First-principles data

## Ca3SeC3 (Cmmm)
DFT-r2SCAN results
unit-cell parameter a: 5.548 Å
lattice parameter b: 10.84 Å
unit-cell edge length c: 4.898 Å
density: 2.652 g cm⁻³
⟨dNN⟩: 1.998 Å
average nearest-neighbor distance for carbon atoms: 1.325 Å

## Zr2MoAu (Fm-3m)
DFT-HSE06 results
mean atomic volume: 18.9 Å3/atom